Simulation summary

1. TaRhRu (P63/mmc): DFT-r2SCAN minimum optical phonon frequency ω_min at the Γ point (imaginary modes negative) 70.48 cm^-1
2. ordered YSb₀.₂P₀.₈ (Immm): SevenNet-l3i5 (machine-learned potential) minimum optical phonon frequency ω_min at the Γ point (imaginary modes negative) 63.60 cm^-1
3. Cu3Sc3SiSe8 (P-4): PET-OMAD-S (machine-learned potential) minimum optical phonon frequency ω_min at the Γ point (imaginary modes negative) 39.21 cm^-1
4. ordered TiMoS₀.₅Se₃.₅ (P3m1): rVV10 minimum optical phonon frequency ω_min at the Γ point (imaginary modes negative) 13.67 cm^-1
5. As1 Cs1 F6 (R3̄m): DFT-PBEsol minimum optical phonon frequency ω_min at the Γ point (imaginary modes negative) 33.50 cm^-1
6. As4 Be1 Hg1 Pb2 (I4̄2m): DFT-r2SCAN minimum optical phonon frequency ω_min at the Γ point (imaginary modes negative) 37.80 cm^-1
7. Cu5 Ge1 (R32), ε_biax = +2.4% in the (0001) plane: SevenNet-0 (machine-learned potential) minimum optical phonon frequency ω_min at the Γ point (imaginary modes negative) 78.30 cm^-1
8. As2 Ta1 (P6₂22), at 10 GPa: DFT-HSE06 minimum optical phonon frequency ω_min at the Γ point (imaginary modes negative) 84.04 cm^-1
9. CsNaO (P4/nmm): DFT (LDA) (remark: doubtful: it relaxed to a cell whose proportions differ from the given one's by over 8%) minimum optical phonon frequency ω_min at the Γ point (imaginary modes negative) 49.12 cm^-1
10. Al1 Ba1 Ge1 Sr1 (Amm2): DFT-HSE06 minimum optical phonon frequency ω_min at the Γ point (imaginary modes negative) 80.37 cm^-1
11. Cs2AuCl (R-3m): vdW-DF2 minimum optical phonon frequency ω_min at the Γ point (imaginary modes negative) 48.27 cm^-1
12. L12 FePd₃, ε_biax = +3% in the (110) plane: SevenNet-l3i5 (machine-learned potential) minimum optical phonon frequency ω_min at the Γ point (imaginary modes negative) 85.99 cm^-1